| formula | system | method | remark | distance from O to its nearest bonded W neighbour [Å] | longest O-W bond distance [Å] | interatomic distance of the O-Hf bond (substrate to adsorbate) [Å] |
|---|---|---|---|---|---|---|
| W(110)-(2×1)-O (θ = 1/2, 3-fold hollow sites) | surface O atom (bonded to 2 W, and to Hf of the adsorbate; 0.5 Å above the adsorbate-free surface's top heavy atom) beside the adsorbed product of the step HfCl4 → HfCl3* + Cl*, surface coverage 0.88 nm⁻² | r²SCAN+rVV10 | the product may have lower forms | 2.07 | 2.16 | 1.97 |